Relaxed structures from a DFT study of SiHCl3 adsorbed on Ni/Si-terminated NiSi(111) precovered with 1.9 (EtCp) per nm²

They can include metastable forms and reference structures, such as a clean host or a free molecule. Learned potentials proposed many of the starting structures, and made any amorphous part.

A slab (C21Cl3H28Ni56Si65), relaxed in rev-vdW-DF2 with the first 68 atoms held:
173
Lattice="12.7812 0 0 -2.3901 12.0786 0 0 0 27.5" pbc="T T F"
Si 12.391 1.375 6
Si 5.402 4.395 6
Si 11.195 7.415 6
Si 4.207 10.434 6
Ni 7.761 0.351 6.214
Ni 0.773 3.371 6.214
Ni 6.566 6.391 6.214
Ni -0.422 9.41 6.214
Si 2.795 2.331 6.349
Si 8.588 5.351 6.349
Si 1.6 8.37 6.349
Si 7.393 11.39 6.349
Si 8.068 2.721 6.425
Si 1.08 5.741 6.425
Si 6.873 8.76 6.425
Si -0.115 11.78 6.425
Ni 10.09 1.681 6.56
Ni 3.102 4.701 6.56
Ni 8.895 7.721 6.56
Ni 1.907 10.74 6.56
Si 5.46 0.657 6.774
Si 11.253 3.677 6.774
Si 4.265 6.697 6.774
Si 10.058 9.716 6.774
Ni 4.741 2.824 7.511
Ni 10.534 5.844 7.511
Ni 3.546 8.863 7.511
Ni 9.339 11.883 7.511
Ni 1.213 1.257 7.78
Ni 7.007 4.277 7.78
Ni 0.018 7.296 7.78
Ni 5.811 10.316 7.78
Si 7.483 0.404 8.517
Si 0.494 3.424 8.517
Si 6.288 6.443 8.517
Si -0.701 9.463 8.517
Ni 8.646 2.4 8.731
Ni 1.658 5.42 8.731
Ni 7.451 8.439 8.731
Ni 0.463 11.459 8.731
Si 10.668 1.36 8.866
Si 3.16 1.75 8.942
Si 3.68 4.379 8.866
Si 8.953 4.77 8.942
Si 9.473 7.399 8.866
Si 1.965 7.789 8.942
Si 2.485 10.419 8.866
Si 7.758 10.809 8.942
Ni 5.182 0.71 9.077
Ni 10.975 3.73 9.077
Ni 3.987 6.749 9.077
Ni 9.78 9.769 9.077
Si 6.345 2.706 9.291
Si -0.643 5.725 9.291
Si 5.15 8.745 9.291
Si -1.838 11.765 9.291
Ni -0.167 1.853 10.028
Ni 5.627 4.873 10.028
Ni -1.362 7.892 10.028
Ni 4.432 10.912 10.028
Ni 9.087 0.286 10.296
Ni 2.099 3.305 10.296
Ni 7.892 6.325 10.296
Ni 0.903 9.345 10.296
Si 8.368 2.453 11.033
Si 1.38 5.472 11.033
Si 7.173 8.492 11.033
Si 0.185 11.512 11.033
Ni 3.735 1.425 11.243
Ni 8.342 10.503 11.247
Ni 9.535 4.466 11.269
Ni 2.544 7.494 11.261
Si 5.733 0.357 11.425
Si 11.546 3.377 11.414
Si 4.527 6.399 11.416
Si 9.831 6.836 11.424
Si 10.344 9.442 11.416
Si 2.859 9.824 11.447
Si 11.044 0.759 11.501
Si 4.045 3.772 11.458
Ni 6.079 2.708 11.563
Ni -0.935 5.746 11.562
Ni 4.885 8.76 11.574
Ni -2.098 11.794 11.602
Si 7.251 4.73 11.728
Si 6.078 10.769 11.73
Si 1.448 1.737 11.774
Si 0.271 7.737 11.767
Ni 0.701 3.904 12.541
Ni 7.642 0.873 12.593
Ni 6.424 6.92 12.597
Ni -0.532 9.919 12.608
Ni 9.939 2.338 12.823
Ni 2.947 5.306 12.833
Ni 8.73 8.381 12.811
Ni 1.75 11.352 12.821
Si 3.406 1.304 13.649
Si 9.133 4.374 13.646
Ni 10.268 6.416 13.623
Ni 11.593 0.427 13.736
Ni 4.611 3.352 13.661
Si 2.22 7.372 13.665
Ni 3.391 9.404 13.656
Si 8.019 10.455 13.654
Ni 6.849 4.694 13.875
Si -0.578 5.313 13.941
Ni -0.123 7.556 13.927
Ni 5.69 10.732 13.868
Ni 1.071 1.73 13.957
Si 6.764 2.486 14.005
Si 11.871 2.82 14.012
Si 4.821 5.68 14.04
Si 5.539 8.53 14.022
Si 10.658 8.696 13.994
Si -1.374 11.585 14.047
Si 3.65 11.702 14.063
Si 9.318 0.637 14.233
Si 2.4 3.543 14.205
Si 8.07 6.704 14.232
Si 1.145 9.627 14.225
C 7.118 1.665 15.724
C 5.876 7.678 15.739
C -1.047 10.664 15.734
C 4.983 6.414 15.839
C 10.81 9.418 15.796
C 6.222 0.403 15.852
C 8.562 1.141 15.957
C 7.324 7.155 15.969
C 0.387 10.096 15.952
H 9.823 9.632 16.235
H 5.232 0.625 16.282
H 3.991 6.608 16.277
H 9.218 1.887 16.439
H 0.648 1.541 16.5
H 6.862 2.397 16.512
H 7.963 7.888 16.488
C -1.145 8.405 16.537
H 5.608 8.403 16.527
H 1.045 10.802 16.485
H 9.049 4.94 16.617
C 5.836 5.442 16.601
H 2.057 7.84 16.599
H -1.291 11.355 16.563
C 7.124 5.851 16.705
C 0.152 8.786 16.662
H 7.804 10.906 16.728
C 4.68 11.546 16.672
C 5.965 11.967 16.77
H 11.237 7.453 16.896
H 5.45 4.494 16.986
H 4.288 10.624 17.107
C 1.254 8.038 17.338
C 8.257 5.136 17.37
C 7.118 11.338 17.487
H 7.912 4.152 17.73
H 0.883 7.056 17.671
Si 1.141 2.14 17.759
Cl 0.721 4.149 17.773
Cl 3.173 1.872 17.915
H 10.099 0.068 17.958
H 6.227 9.433 18.098
H 9.248 6.908 18.195
H 2.277 9.771 18.206
C 8.873 5.929 18.531
C 1.862 8.802 18.523
C 6.761 10.288 18.536
H 9.718 5.38 18.971
H 2.677 8.221 18.98
H 7.67 9.899 19.019
H 8.129 6.109 19.322
H 1.105 8.999 19.296
H 6.118 10.717 19.319
Cl 0.228 1.258 19.376

A slab (C21Cl3H28Ni56Si65), relaxed in rev-vdW-DF2 with the first 68 atoms held:
173
Lattice="12.7812 0 0 -2.3901 12.0786 0 0 0 27.5" pbc="T T F"
Si 12.391 1.375 6
Si 5.402 4.395 6
Si 11.195 7.415 6
Si 4.207 10.434 6
Ni 7.761 0.351 6.214
Ni 0.773 3.371 6.214
Ni 6.566 6.391 6.214
Ni -0.422 9.41 6.214
Si 2.795 2.331 6.349
Si 8.588 5.351 6.349
Si 1.6 8.37 6.349
Si 7.393 11.39 6.349
Si 8.068 2.721 6.425
Si 1.08 5.741 6.425
Si 6.873 8.76 6.425
Si -0.115 11.78 6.425
Ni 10.09 1.681 6.56
Ni 3.102 4.701 6.56
Ni 8.895 7.721 6.56
Ni 1.907 10.74 6.56
Si 5.46 0.657 6.774
Si 11.253 3.677 6.774
Si 4.265 6.697 6.774
Si 10.058 9.716 6.774
Ni 4.741 2.824 7.511
Ni 10.534 5.844 7.511
Ni 3.546 8.863 7.511
Ni 9.339 11.883 7.511
Ni 1.213 1.257 7.78
Ni 7.007 4.277 7.78
Ni 0.018 7.296 7.78
Ni 5.811 10.316 7.78
Si 7.483 0.404 8.517
Si 0.494 3.424 8.517
Si 6.288 6.443 8.517
Si -0.701 9.463 8.517
Ni 8.646 2.4 8.731
Ni 1.658 5.42 8.731
Ni 7.451 8.439 8.731
Ni 0.463 11.459 8.731
Si 10.668 1.36 8.866
Si 3.16 1.75 8.942
Si 3.68 4.379 8.866
Si 8.953 4.77 8.942
Si 9.473 7.399 8.866
Si 1.965 7.789 8.942
Si 2.485 10.419 8.866
Si 7.758 10.809 8.942
Ni 5.182 0.71 9.077
Ni 10.975 3.73 9.077
Ni 3.987 6.749 9.077
Ni 9.78 9.769 9.077
Si 6.345 2.706 9.291
Si -0.643 5.725 9.291
Si 5.15 8.745 9.291
Si -1.838 11.765 9.291
Ni -0.167 1.853 10.028
Ni 5.627 4.873 10.028
Ni -1.362 7.892 10.028
Ni 4.432 10.912 10.028
Ni 9.087 0.286 10.296
Ni 2.099 3.305 10.296
Ni 7.892 6.325 10.296
Ni 0.903 9.345 10.296
Si 8.368 2.453 11.033
Si 1.38 5.472 11.033
Si 7.173 8.492 11.033
Si 0.185 11.512 11.033
Ni 3.735 1.427 11.237
Ni 8.342 10.504 11.244
Ni 9.537 4.466 11.275
Ni 2.54 7.494 11.265
Si 5.739 0.366 11.411
Si 11.548 3.374 11.417
Si 4.527 6.401 11.416
Si 9.833 6.836 11.411
Si 10.348 9.449 11.405
Si 2.861 9.824 11.44
Si 11.045 0.76 11.504
Si 4.045 3.772 11.467
Ni 6.081 2.714 11.565
Ni -0.937 5.741 11.553
Ni 4.887 8.76 11.574
Ni -2.096 11.798 11.603
Si 7.252 4.731 11.731
Si 6.077 10.771 11.728
Si 1.449 1.737 11.779
Si 0.267 7.735 11.803
Ni 0.706 3.903 12.537
Ni 7.641 0.88 12.597
Ni 6.424 6.923 12.603
Ni -0.529 9.924 12.611
Ni 9.947 2.341 12.832
Ni 2.952 5.313 12.84
Ni 8.725 8.376 12.797
Ni 1.752 11.368 12.797
Si 3.416 1.316 13.641
Ni 10.274 6.413 13.602
Si 8.021 10.454 13.647
Ni 11.601 0.428 13.743
Ni 4.62 3.36 13.674
Si 9.136 4.373 13.651
Si 2.23 7.384 13.663
Ni 3.4 9.413 13.651
Ni 6.852 4.695 13.88
Si -0.56 5.326 13.918
Ni 5.681 10.737 13.864
Ni 1.083 1.727 13.968
Si 6.779 2.488 14.027
Si 11.884 2.823 14.029
Si 4.828 5.693 14.049
Ni -0.107 7.582 13.999
Si 5.549 8.534 14.034
Si 10.653 8.701 13.95
Si 3.641 11.723 14.041
Si -1.387 11.578 14.066
Si 9.326 0.63 14.224
Si 2.402 3.551 14.209
Si 8.08 6.703 14.225
Si 1.167 9.671 14.208
C 7.133 1.641 15.741
C -1.043 10.625 15.741
C 6.197 0.405 15.841
C 5.904 7.689 15.755
C 10.84 9.357 15.757
C 5.008 6.425 15.852
C 0.406 10.089 15.94
C 8.565 1.071 15.959
C 7.352 7.157 15.967
H 5.212 0.642 16.275
H 4.021 6.616 16.299
H 9.877 9.512 16.269
C -1.063 8.291 16.364
H 1.342 1.438 16.51
H 9.227 1.779 16.486
H 6.899 2.366 16.542
H 8 7.884 16.484
C 0.223 8.715 16.531
H 7.527 10.453 16.46
H 1.048 10.759 16.534
H 9.051 4.883 16.566
C 5.866 5.444 16.599
H 0.948 5.963 16.631
H 2.264 8.133 16.576
H 5.652 8.409 16.556
H -1.308 11.287 16.584
C 4.632 11.491 16.606
C 7.156 5.85 16.698
H -1.444 7.318 16.678
C 5.938 11.848 16.686
H 5.486 4.491 16.973
H 4.223 10.553 16.993
H 11.048 0.433 17.233
C 1.359 8.019 17.207
C 8.291 5.118 17.34
C 7.053 11.037 17.279
C 1.128 6.552 17.545
H 7.931 4.152 17.732
Si 1.354 2.047 17.861
H 6.63 10.295 17.976
C 8.146 11.862 17.962
Cl -0.304 3.235 18.083
Cl 3.05 3.182 18.086
H 2.002 6.123 18.056
H 9.382 6.865 18.088
H 1.589 8.595 18.127
H 0.258 6.422 18.207
H 8.905 11.205 18.412
C 8.973 5.914 18.462
H 10.127 0.424 18.758
H 9.806 5.34 18.894
Cl 1.346 0.601 19.322
H 8.262 6.148 19.268

A slab (C21Cl3H28Ni56Si65), relaxed in rev-vdW-DF2 with the first 68 atoms held:
173
Lattice="12.7812 0 0 -2.3901 12.0786 0 0 0 27.5" pbc="T T F"
Si 12.391 1.375 6
Si 5.402 4.395 6
Si 11.195 7.415 6
Si 4.207 10.434 6
Ni 7.761 0.351 6.214
Ni 0.773 3.371 6.214
Ni 6.566 6.391 6.214
Ni -0.422 9.41 6.214
Si 2.795 2.331 6.349
Si 8.588 5.351 6.349
Si 1.6 8.37 6.349
Si 7.393 11.39 6.349
Si 8.068 2.721 6.425
Si 1.08 5.741 6.425
Si 6.873 8.76 6.425
Si -0.115 11.78 6.425
Ni 10.09 1.681 6.56
Ni 3.102 4.701 6.56
Ni 8.895 7.721 6.56
Ni 1.907 10.74 6.56
Si 5.46 0.657 6.774
Si 11.253 3.677 6.774
Si 4.265 6.697 6.774
Si 10.058 9.716 6.774
Ni 4.741 2.824 7.511
Ni 10.534 5.844 7.511
Ni 3.546 8.863 7.511
Ni 9.339 11.883 7.511
Ni 1.213 1.257 7.78
Ni 7.007 4.277 7.78
Ni 0.018 7.296 7.78
Ni 5.811 10.316 7.78
Si 7.483 0.404 8.517
Si 0.494 3.424 8.517
Si 6.288 6.443 8.517
Si -0.701 9.463 8.517
Ni 8.646 2.4 8.731
Ni 1.658 5.42 8.731
Ni 7.451 8.439 8.731
Ni 0.463 11.459 8.731
Si 10.668 1.36 8.866
Si 3.16 1.75 8.942
Si 3.68 4.379 8.866
Si 8.953 4.77 8.942
Si 9.473 7.399 8.866
Si 1.965 7.789 8.942
Si 2.485 10.419 8.866
Si 7.758 10.809 8.942
Ni 5.182 0.71 9.077
Ni 10.975 3.73 9.077
Ni 3.987 6.749 9.077
Ni 9.78 9.769 9.077
Si 6.345 2.706 9.291
Si -0.643 5.725 9.291
Si 5.15 8.745 9.291
Si -1.838 11.765 9.291
Ni -0.167 1.853 10.028
Ni 5.627 4.873 10.028
Ni -1.362 7.892 10.028
Ni 4.432 10.912 10.028
Ni 9.087 0.286 10.296
Ni 2.099 3.305 10.296
Ni 7.892 6.325 10.296
Ni 0.903 9.345 10.296
Si 8.368 2.453 11.033
Si 1.38 5.472 11.033
Si 7.173 8.492 11.033
Si 0.185 11.512 11.033
Ni 3.734 1.428 11.244
Ni 8.342 10.501 11.245
Ni 9.534 4.465 11.269
Ni 2.546 7.494 11.264
Si 5.731 0.358 11.419
Si 11.548 3.378 11.415
Si 4.529 6.398 11.418
Si 9.83 6.835 11.428
Si 10.343 9.44 11.418
Si 2.861 9.821 11.443
Si 11.044 0.761 11.497
Si 4.049 3.773 11.459
Ni 6.082 2.709 11.565
Ni -0.934 5.748 11.565
Ni 4.886 8.757 11.573
Ni -2.099 11.793 11.602
Si 7.25 4.732 11.731
Si 6.077 10.768 11.73
Si 1.446 1.735 11.768
Si 0.274 7.736 11.76
Ni 0.699 3.907 12.542
Ni 7.64 0.873 12.594
Ni 6.424 6.922 12.605
Ni -0.532 9.916 12.605
Ni 9.942 2.345 12.823
Ni 2.952 5.308 12.836
Ni 8.733 8.382 12.816
Ni 1.741 11.338 12.815
Si 9.136 4.378 13.647
Ni 10.268 6.421 13.63
Si 8.023 10.456 13.646
Ni 11.598 0.432 13.73
Si 3.406 1.29 13.65
Ni 4.621 3.343 13.667
Si 2.216 7.367 13.672
Ni 3.386 9.397 13.653
Ni 1.071 1.733 13.95
Ni 6.85 4.688 13.88
Si -0.585 5.311 13.947
Ni -0.126 7.55 13.915
Ni 5.685 10.731 13.869
Si 6.781 2.48 14.025
Si 11.874 2.821 14.026
Si 4.825 5.683 14.047
Si 5.54 8.528 14.034
Si 10.663 8.697 14.011
Si -1.37 11.592 14.034
Si 3.641 11.707 14.028
Si 9.331 0.634 14.216
Si 2.409 3.527 14.168
Si 8.071 6.703 14.234
Si 1.135 9.615 14.232
C 7.135 1.627 15.736
C -1.051 10.692 15.725
C 6.216 0.379 15.826
C 4.986 6.42 15.85
C 5.886 7.682 15.757
C 10.804 9.449 15.806
C 8.575 1.076 15.952
C 7.332 7.145 15.975
C 0.379 10.121 15.954
H 9.81 9.678 16.223
H 5.233 0.595 16.27
H 3.994 6.617 16.286
H 9.229 1.79 16.478
H 6.889 2.345 16.539
H 7.979 7.869 16.497
H 7.603 10.504 16.457
H 1.042 10.841 16.46
H -1.292 11.399 16.543
H 9.047 4.92 16.608
C 5.834 5.439 16.606
H 5.633 8.402 16.557
C -1.163 8.463 16.595
C 4.667 11.464 16.573
C 7.126 5.838 16.705
H 2.011 7.844 16.686
C 0.132 8.843 16.715
C 5.966 11.844 16.669
H 0.582 1.729 16.753
H 4.273 10.516 16.949
H 5.443 4.492 16.987
H 11.214 7.525 16.982
H 11.035 0.504 17.309
C 7.089 11.055 17.274
C 8.255 5.109 17.362
C 1.227 8.114 17.423
Cl 1.358 4.438 17.489
H 7.905 4.123 17.709
Si 1.338 2.412 17.824
H 0.831 7.17 17.827
Cl 3.272 1.723 17.867
H 6.671 10.284 17.943
C 8.135 11.899 18.006
H 9.25 6.867 18.212
H 2.306 9.871 18.166
C 8.872 5.885 18.535
C 1.873 8.935 18.547
H 8.903 11.257 18.462
H 10.07 0.426 18.806
H 9.716 5.328 18.967
H 2.679 8.363 19.029
H 8.129 6.054 19.328
H 1.132 9.199 19.316
Cl 0.47 2.064 19.651

A slab (C21Cl3H28Ni56Si65), relaxed in rev-vdW-DF2 with the first 68 atoms held:
173
Lattice="12.7812 0 0 -2.3901 12.0786 0 0 0 27.5" pbc="T T F"
Si 12.391 1.375 6
Si 5.402 4.395 6
Si 11.195 7.415 6
Si 4.207 10.434 6
Ni 7.761 0.351 6.214
Ni 0.773 3.371 6.214
Ni 6.566 6.391 6.214
Ni -0.422 9.41 6.214
Si 2.795 2.331 6.349
Si 8.588 5.351 6.349
Si 1.6 8.37 6.349
Si 7.393 11.39 6.349
Si 8.068 2.721 6.425
Si 1.08 5.741 6.425
Si 6.873 8.76 6.425
Si -0.115 11.78 6.425
Ni 10.09 1.681 6.56
Ni 3.102 4.701 6.56
Ni 8.895 7.721 6.56
Ni 1.907 10.74 6.56
Si 5.46 0.657 6.774
Si 11.253 3.677 6.774
Si 4.265 6.697 6.774
Si 10.058 9.716 6.774
Ni 4.741 2.824 7.511
Ni 10.534 5.844 7.511
Ni 3.546 8.863 7.511
Ni 9.339 11.883 7.511
Ni 1.213 1.257 7.78
Ni 7.007 4.277 7.78
Ni 0.018 7.296 7.78
Ni 5.811 10.316 7.78
Si 7.483 0.404 8.517
Si 0.494 3.424 8.517
Si 6.288 6.443 8.517
Si -0.701 9.463 8.517
Ni 8.646 2.4 8.731
Ni 1.658 5.42 8.731
Ni 7.451 8.439 8.731
Ni 0.463 11.459 8.731
Si 10.668 1.36 8.866
Si 3.16 1.75 8.942
Si 3.68 4.379 8.866
Si 8.953 4.77 8.942
Si 9.473 7.399 8.866
Si 1.965 7.789 8.942
Si 2.485 10.419 8.866
Si 7.758 10.809 8.942
Ni 5.182 0.71 9.077
Ni 10.975 3.73 9.077
Ni 3.987 6.749 9.077
Ni 9.78 9.769 9.077
Si 6.345 2.706 9.291
Si -0.643 5.725 9.291
Si 5.15 8.745 9.291
Si -1.838 11.765 9.291
Ni -0.167 1.853 10.028
Ni 5.627 4.873 10.028
Ni -1.362 7.892 10.028
Ni 4.432 10.912 10.028
Ni 9.087 0.286 10.296
Ni 2.099 3.305 10.296
Ni 7.892 6.325 10.296
Ni 0.903 9.345 10.296
Si 8.368 2.453 11.033
Si 1.38 5.472 11.033
Si 7.173 8.492 11.033
Si 0.185 11.512 11.033
Ni 3.734 1.427 11.243
Ni 8.342 10.501 11.245
Ni 9.535 4.465 11.269
Ni 2.546 7.494 11.264
Si 5.731 0.358 11.419
Si 11.549 3.378 11.415
Si 4.529 6.398 11.419
Si 9.83 6.836 11.428
Si 10.343 9.441 11.418
Si 2.861 9.821 11.443
Si 11.044 0.761 11.497
Si 4.048 3.772 11.46
Ni 6.081 2.709 11.565
Ni -0.934 5.748 11.565
Ni 4.886 8.757 11.573
Ni -2.098 11.793 11.602
Si 7.25 4.731 11.731
Si 6.077 10.768 11.731
Si 1.447 1.736 11.769
Si 0.274 7.736 11.761
Ni 0.7 3.907 12.542
Ni 7.64 0.874 12.594
Ni 6.425 6.922 12.604
Ni -0.532 9.916 12.606
Ni 9.943 2.346 12.822
Ni 2.952 5.308 12.837
Ni 8.733 8.383 12.816
Ni 1.741 11.339 12.814
Si 3.407 1.293 13.649
Si 9.136 4.378 13.647
Ni 10.268 6.421 13.63
Si 8.024 10.458 13.646
Ni 11.599 0.433 13.73
Ni 4.621 3.345 13.668
Si 2.217 7.367 13.671
Ni 3.386 9.397 13.652
Ni 6.85 4.688 13.88
Si -0.584 5.312 13.945
Ni -0.125 7.551 13.916
Ni 5.686 10.732 13.87
Ni 1.072 1.733 13.951
Si 6.779 2.479 14.026
Si 11.875 2.822 14.026
Si 4.826 5.684 14.047
Si 5.541 8.529 14.034
Si 10.663 8.697 14.011
Si -1.371 11.592 14.034
Si 3.641 11.707 14.028
Si 9.331 0.636 14.214
Si 2.409 3.53 14.175
Si 8.072 6.703 14.234
Si 1.136 9.617 14.231
C 7.136 1.626 15.737
C -1.05 10.691 15.725
C 6.219 0.375 15.826
C 4.987 6.422 15.849
C 5.887 7.683 15.756
C 10.806 9.446 15.807
C 8.576 1.077 15.95
C 7.332 7.146 15.975
C 0.381 10.123 15.954
H 9.813 9.674 16.225
H 5.237 0.588 16.275
H 3.995 6.617 16.285
H 7.608 10.502 16.447
H 9.229 1.791 16.477
H 6.89 2.343 16.541
H 7.98 7.87 16.496
H 1.044 10.844 16.459
H -1.292 11.397 16.544
H 9.048 4.921 16.608
C 5.835 5.441 16.606
H 5.633 8.403 16.556
C -1.159 8.462 16.595
C 4.674 11.459 16.568
H 0.643 1.652 16.747
C 7.127 5.84 16.705
H 2.014 7.845 16.683
C 0.136 8.845 16.715
C 5.972 11.843 16.664
H 4.283 10.51 16.942
H 5.444 4.494 16.987
H 11.22 7.523 16.982
H 11.046 0.503 17.287
C 7.098 11.055 17.265
C 8.256 5.111 17.362
C 1.233 8.118 17.422
Cl 1.154 4.418 17.491
H 7.906 4.125 17.71
Cl 3.335 1.904 17.828
Si 1.343 2.399 17.813
H 0.84 7.175 17.832
H 6.683 10.286 17.938
C 8.148 11.9 17.989
H 9.25 6.869 18.211
H 2.317 9.877 18.154
H 8.919 11.259 18.443
C 8.873 5.888 18.534
C 1.884 8.943 18.541
H 10.089 0.43 18.789
H 9.718 5.331 18.966
H 2.692 8.372 19.022
H 8.13 6.058 19.327
H 1.147 9.21 19.312
Cl 0.54 1.954 19.649

A slab (C21Cl3H28Ni56Si65), relaxed in rev-vdW-DF2 with the first 68 atoms held:
173
Lattice="12.7812 0 0 -2.3901 12.0786 0 0 0 27.5" pbc="T T F"
Si 12.391 1.375 6
Si 5.402 4.395 6
Si 11.195 7.415 6
Si 4.207 10.434 6
Ni 7.761 0.351 6.214
Ni 0.773 3.371 6.214
Ni 6.566 6.391 6.214
Ni -0.422 9.41 6.214
Si 2.795 2.331 6.349
Si 8.588 5.351 6.349
Si 1.6 8.37 6.349
Si 7.393 11.39 6.349
Si 8.068 2.721 6.425
Si 1.08 5.741 6.425
Si 6.873 8.76 6.425
Si -0.115 11.78 6.425
Ni 10.09 1.681 6.56
Ni 3.102 4.701 6.56
Ni 8.895 7.721 6.56
Ni 1.907 10.74 6.56
Si 5.46 0.657 6.774
Si 11.253 3.677 6.774
Si 4.265 6.697 6.774
Si 10.058 9.716 6.774
Ni 4.741 2.824 7.511
Ni 10.534 5.844 7.511
Ni 3.546 8.863 7.511
Ni 9.339 11.883 7.511
Ni 1.213 1.257 7.78
Ni 7.007 4.277 7.78
Ni 0.018 7.296 7.78
Ni 5.811 10.316 7.78
Si 7.483 0.404 8.517
Si 0.494 3.424 8.517
Si 6.288 6.443 8.517
Si -0.701 9.463 8.517
Ni 8.646 2.4 8.731
Ni 1.658 5.42 8.731
Ni 7.451 8.439 8.731
Ni 0.463 11.459 8.731
Si 10.668 1.36 8.866
Si 3.16 1.75 8.942
Si 3.68 4.379 8.866
Si 8.953 4.77 8.942
Si 9.473 7.399 8.866
Si 1.965 7.789 8.942
Si 2.485 10.419 8.866
Si 7.758 10.809 8.942
Ni 5.182 0.71 9.077
Ni 10.975 3.73 9.077
Ni 3.987 6.749 9.077
Ni 9.78 9.769 9.077
Si 6.345 2.706 9.291
Si -0.643 5.725 9.291
Si 5.15 8.745 9.291
Si -1.838 11.765 9.291
Ni -0.167 1.853 10.028
Ni 5.627 4.873 10.028
Ni -1.362 7.892 10.028
Ni 4.432 10.912 10.028
Ni 9.087 0.286 10.296
Ni 2.099 3.305 10.296
Ni 7.892 6.325 10.296
Ni 0.903 9.345 10.296
Si 8.368 2.453 11.033
Si 1.38 5.472 11.033
Si 7.173 8.492 11.033
Si 0.185 11.512 11.033
Ni 2.549 7.482 11.245
Ni 8.332 10.487 11.244
Ni 3.742 1.445 11.269
Ni 9.535 4.474 11.264
Si 5.755 0.358 11.415
Si 11.517 3.378 11.419
Si 4.037 3.816 11.428
Si 4.55 6.421 11.418
Si 9.849 6.801 11.443
Si 10.329 9.417 11.419
Si 11.037 0.753 11.46
Si 2.861 9.82 11.497
Ni 6.054 2.728 11.565
Ni -0.907 5.737 11.573
Ni 4.89 8.773 11.601
Ni -2.102 11.768 11.565
Si 1.457 1.712 11.731
Si 0.284 7.748 11.73
Si 7.262 4.717 11.761
Si 6.045 10.794 11.768
Ni 7.688 0.887 12.542
Ni 0.631 3.902 12.604
Ni 6.456 6.896 12.605
Ni -0.543 9.932 12.594
Ni 9.941 2.289 12.836
Ni 2.94 5.362 12.815
Ni 8.729 8.319 12.815
Ni 1.76 11.404 12.822
Si 3.343 1.358 13.647
Ni 4.474 3.401 13.63
Si 2.231 7.437 13.646
Ni 11.609 0.324 13.667
Si 9.205 4.347 13.671
Ni 10.374 6.377 13.653
Ni 3.416 9.491 13.73
Si 8.004 10.349 13.65
Ni 1.057 1.668 13.88
Si 6.403 2.291 13.947
Ni 6.862 4.531 13.916
Ni -0.108 7.711 13.869
Ni 5.669 10.792 13.95
Si 11.813 2.663 14.048
Si -0.254 5.509 14.033
Si 4.869 5.678 14.01
Si 5.618 8.573 14.034
Si 10.629 8.688 14.028
Si -1.402 11.538 14.025
Si 3.691 11.88 14.026
Si 9.398 0.507 14.167
Si 2.278 3.683 14.234
Si 8.124 6.596 14.232
Si 1.148 9.693 14.214
C 5.938 7.671 15.726
C -1.046 10.685 15.736
C 11.974 3.402 15.849
C 0.093 4.663 15.756
C 5.011 6.428 15.806
C 10.816 9.436 15.826
C 1.538 4.126 15.975
C 7.368 7.1 15.954
C 0.393 10.134 15.95
H 4.018 6.657 16.223
H 10.982 3.598 16.285
H 9.834 9.652 16.272
H 1.807 7.476 16.447
H 2.186 4.85 16.496
H 8.031 7.82 16.461
H 5.697 8.379 16.543
H 1.047 10.847 16.478
H -1.292 11.403 16.54
H 3.254 1.903 16.612
C 0.04 2.421 16.607
H -0.161 5.383 16.556
C 5.825 5.442 16.593
C -1.123 8.441 16.57
C 1.332 2.82 16.706
H 8.999 4.821 16.682
C 7.12 5.822 16.713
C 0.176 8.822 16.665
H 5.18 10.786 16.748
H 11.265 7.493 16.945
H 12.431 1.474 16.989
H 5.421 4.503 16.979
C 1.3 8.031 17.265
H 2.862 9.553 17.285
C 2.461 2.092 17.364
C 8.215 5.091 17.419
Cl 8.346 1.414 17.49
H 2.111 1.106 17.712
H 7.82 4.146 17.823
Si 5.935 11.466 17.821
H 0.884 7.264 17.94
Cl 7.868 10.776 17.866
C 2.354 8.874 17.988
H 3.454 3.851 18.215
H 9.297 6.847 18.163
H 3.123 8.231 18.441
C 3.076 2.869 18.537
C 8.863 5.91 18.544
H 1.907 9.484 18.788
H 3.92 2.313 18.971
H 9.67 5.337 19.025
H 2.332 3.039 19.329
H 8.123 6.174 19.315
Cl 5.065 11.116 19.646
